Simulation summary

Task: estimate the GGA-PBE result for GaAlSb2 (space group Cm, No. 8).
Answer: a 6.264 Å, lattice constant b 5.600 Å, lattice parameter c 6.287 Å, ρ 5.908 g cm⁻³, nearest-neighbor distance averaged over all atoms 2.835 Å and conventional unit cell angle β 119.9 degrees